DFT results

hexagonal Ge3Si3N8 in P-6, biaxially strained by +2.4% in the (11-20) plane | PBE | energy difference ΔE with respect to the unstrained lattice: 15.11 meV atom⁻¹ | half-trace of the in-plane stress tensor (compression negative): 8.758 GPa
orthorhombic niobium tungsten molybdenum silicide (NbW2Mo2Si10) in Fmmm, biaxially strained by -0.8% in the (100) plane | PET-OMAD-S (machine-learned potential) | energy difference ΔE with respect to the unstrained lattice: 2.715 meV atom⁻¹ | half-trace of the in-plane stress tensor (compression negative): -4.146 GPa
SiC in P63/mmc, -2% uniaxial strain along [11-20] | non-SCC DFTB (tight binding) | energy difference ΔE with respect to the unstrained lattice: 5.605 meV atom⁻¹ | σ (uniaxial, tension positive): -7.543 GPa
tetragonal In5P3As2 in I-4m2, uniaxial [100] strain of +1%, laterally clamped | PBE | energy difference ΔE with respect to the unstrained lattice: 0.792 meV atom⁻¹ | σ (uniaxial, tension positive): 0.945 GPa
tetragonal tungsten molybdenum oxide (W3MoO12) in P4, -1% [001] uniaxial strain | SevenNet-0 (machine-learned potential) | energy difference ΔE with respect to the unstrained lattice: 0.873 meV atom⁻¹ | σ (uniaxial, tension positive): -1.996 GPa
Na4SnO3 in Cc, -0.8% biaxial strain in the (100) plane | MACE-MPA-0+D3(BJ) (machine-learned potential) | energy difference ΔE with respect to the unstrained lattice: 0.491 meV atom⁻¹ | half-trace of the in-plane stress tensor (compression negative): -0.612 GPa
gamma-TiCu in P4/nmm, -1% [001] uniaxial strain | EAM (force field) | energy difference ΔE with respect to the unstrained lattice: 0.162 meV atom⁻¹ | σ (uniaxial, tension positive): -0.461 GPa
rhombohedral scandium bismuth aluminum oxide (Sc2BiAlO6) in R3, +2% [0001] uniaxial strain | SevenNet-0 (machine-learned potential) | energy difference ΔE with respect to the unstrained lattice: 2.192 meV atom⁻¹ | σ (uniaxial, tension positive): 2.886 GPa
orthorhombic Ta2O5 (tantala) in Cmmm, -2.4% [001] uniaxial strain | PBE | energy difference ΔE with respect to the unstrained lattice: 18.77 meV atom⁻¹ | σ (uniaxial, tension positive): -17.42 GPa
cubic Li3Bi in Fm-3m, +2.4% biaxial strain in the (001) plane | PBEsol | energy difference ΔE with respect to the unstrained lattice: 2.053 meV atom⁻¹ | half-trace of the in-plane stress tensor (compression negative): 0.863 GPa
orthorhombic YRe2SiC in Cmcm, +2% biaxial strain in (001), no Poisson relaxation | SevenNet-0 (machine-learned potential) | energy difference ΔE with respect to the unstrained lattice: 15.88 meV atom⁻¹ | half-trace of the in-plane stress tensor (compression negative): 7.805 GPa
BiNbSe4, sheet, +0.75% uniaxial strain in its plane, at right angles to a shortest lattice vector | PBE | energy difference ΔE with respect to the unstrained lattice: 0.454 meV atom⁻¹ | uniaxial membrane stress (negative in compression): 0.436 N/m
orthorhombic tridymite (silica) in C222_1, biaxially strained by +2% in the (001) plane | PBE | energy difference ΔE with respect to the unstrained lattice: 2.187 meV atom⁻¹ | half-trace of the in-plane stress tensor (compression negative): 1.273 GPa
rock-salt titanium nitride in Fm-3m, +2% [001] uniaxial strain | MEAM (force field) | energy difference ΔE with respect to the unstrained lattice: 6.716 meV atom⁻¹ | σ (uniaxial, tension positive): 10.97 GPa
Ge2CO2 in I-4m2, -1.6% biaxial strain in the (001) plane | LDA | energy difference ΔE with respect to the unstrained lattice: 5.815 meV atom⁻¹ | half-trace of the in-plane stress tensor (compression negative): -5.179 GPa
monoclinic scandium copper indium oxide (ScCu3In2O6) in C2/m, -1.5% [100] uniaxial strain | PBE | energy difference ΔE with respect to the unstrained lattice: 1.795 meV atom⁻¹ | σ (uniaxial, tension positive): -2.650 GPa